DFT results

According to PET-MAD-S 1.6 (machine-learned potential), TlPN$_{2}$ (space group No. 227) has a compression modulus of 199 GPa.